Simulation summary

Co(0001) on ZrO2(100) (polar orthorhombic hafnia structure) by r²SCAN+rVV10 with HSE06 band edges => electron injection barrier 1.56 eV
LuSi on top of Si (100), with interfacial Li by r²SCAN with HSE06 band edges (remark: this method failed its lab check) => electron injection barrier 0.29 eV, hole injection barrier 0.83 eV
GaSb0.625As0.375/Al0.5625In0.4375As heterojunction, coherently strained to (001)-oriented GaSb0.625As0.375 by HSE06 + spin-orbit coupling => conduction band offset Ec(In₀.₄₃₇₅Al₀.₅₆₂₅As) − Ec(GaAs₀.₃₇₅Sb₀.₆₂₅) 0.087 eV, valence band offset Ev(GaAs₀.₃₇₅Sb₀.₆₂₅) − Ev(In₀.₄₃₇₅Al₀.₅₆₂₅As) 0.724 eV, calculated bandgap of GaSb0.625As0.375 0.616 eV, calculated bandgap of Al0.5625In0.4375As 1.427 eV
tetragonal AgAlSe₂ (101)/tetragonal AgGaS₂ (101) heterojunction by r²SCAN+rVV10 with dielectric-dependent hybrid r²SCAN band edges (remark: not checked against measurements) => valence band offset Ev(AgAlSe₂) − Ev(AgGaS₂) 0.14 eV, conduction band offset Ec(AgAlSe₂) − Ec(AgGaS₂) 0.27 eV
Sr on top of InP (110) by DFT-r2SCAN => energy per unit interface area -2.64 J/m2
Cmcm Ta3N5(110) on I4/mmm BaO2(001) by r²SCAN+rVV10 with HSE06 band edges => valence band offset Ev(Ta₃N₅) − Ev(BaO₂) 0.56 eV, conduction band offset Ec(Ta₃N₅) − Ec(BaO₂) -1.06 eV
ZrVSi on Ge(001) by r²SCAN with HSE06 band edges (remark: this method failed its lab check) => electron injection barrier 0.52 eV, hole injection barrier 0.13 eV
I4/mmm In(110) on I41/amd LuVO4(110) by r²SCAN+rVV10 (remark: this method failed a lab check: work of separation) => work of separation 0.43 J/m2
I4/mmm Ba2ZnN2(001) on Fm-3m KF(100) by r²SCAN+rVV10 => work of separation 0.40 J/m2, minimum interfacial distance 2.83 Å, interfacial dipole energy 1.25 eV
hexagonal Ta₂GaC (0001)/trigonal ZrS₂ (0001) by r²SCAN+rVV10 (remark: this method failed a lab check: work of separation) => work of separation 2.14 J/m2
trigonal MgAl₂C₂ (0001)/cubic ZnTe (110) heterojunction by r²SCAN+rVV10 with HSE06 band edges => valence band offset Ev(MgAl₂C₂) − Ev(ZnTe) 0.25 eV, conduction band offset Ec(MgAl₂C₂) − Ec(ZnTe) 0.74 eV
Ta₂Ni on top of Ga₂AsSb (001) by DFT-r2SCAN => energy per unit interface area 0.72 J/m2